Computed values

According to HSE06, H_i at the SiO$_2$/Al$_{0.25}$Ga$_{0.75}$N interface for both polarities of Al$_{0.25}$Ga$_{0.75}$N (0.0 Å into the amorphous SiO2 from interface 2, the N face, (000-1), of Al0.25Ga0.75N against SiO2, bonded to 1 O at charge +1, bonded to 1 N at charge -1) (remark: one site in one model; a metastable level; the H stays a proton, with its electrons on the stack's own atoms; its depth differs with its charge; this method missed its lab check) has a trap energy E$_T$ − E$_V$ for the +1/0 transition, with respect to the Al$_{0.25}$Ga$_{0.75}$N valence band of 3.20 eV, a trap depth below the Al$_{0.25}$Ga$_{0.75}$N conduction band edge, +1/0 transition of 0.52 eV, a trap energy E$_T$ − E$_V$ for the +1/0 transition, with respect to the a-SiO$_2$ valence band of 4.07 eV and an E$_{CBM}$(a-SiO$_2$) − ε(+1/0) of 3.41 eV.
According to TASK, H_i at the Si$_3$N$_4$/Al$_{0.25}$Ga$_{0.75}$N interface for both polarities of Al$_{0.25}$Ga$_{0.75}$N (inside the a-Si$_3$N$_4$ film, 0.1 Å from its boundary with nitrogen-face Al$_{0.25}$Ga$_{0.75}$N(000$\bar{1}$) (interface no. 2), bonding partners 1 N at net charge +1, 1 Si at net charge -1) (remark: one site in one model; a metastable level in HSE06; includes a wider rearrangement of the stack; the H stays a proton, with its electrons on the stack's own atoms; its depth differs with its charge; the same calculation in HSE06 missed its lab check) has a trap energy E$_T$ − E$_V$ for the 0/-1 transition, with respect to the Al$_{0.25}$Ga$_{0.75}$N valence band of 1.23 eV.